PdGa6 (P4/mmm, No. 123) / r²SCAN / mean density of states in a window of roughly ±0.2 eV centred on E_F: 0.309 states/eV per atom
TaRhAu (I4mm, No. 107), -3.6% (001) biaxial strain / r²SCAN / reflectivity R(λ = 589 nm): 42.38 % / n at 589 nm: 4.134 / k at 589 nm: 1.529 / n at 193 nm: 1.602 / k at 193 nm: 2.420
Ba2LaIrO6 (C2/m), -1% biaxial strain in the (001) plane / HSE / largest single-site spin moment (m_max): 1.292 μB
BaSb3 (P21/c, No. 14) / r²SCAN / volume: 37.4 Å³/atom
PbFI, atomically thin sheet, +2% in-plane uniaxial strain perpendicular to the shortest lattice vector / N12-SX / theoretical electronic band gap: 3.19 eV
elpasolite Cs2NaYbCl6, +1.2% (001) biaxial strain / r²SCAN / volume: 30.6 Å³/atom
NbWIrCu (Pmm2, No. 25) / HSE / mean density of states in a window of roughly ±0.2 eV centred on E_F: 0.471 states/eV per atom / mean Fermi velocity ⟨v_F⟩: 5.395 10⁵ m/s
PbS (R3m) / TASK / effective mass of electrons: 0.98 m_0; vs experiment: PbS (Fm-3m): electron mass = 0.1 m_e